Calculations on SrRu2Ge2 in I4/mmm with r²SCAN yield a phonon energy ħω below which 50% of the resistivity ρ(77 K) arises of 12 meV.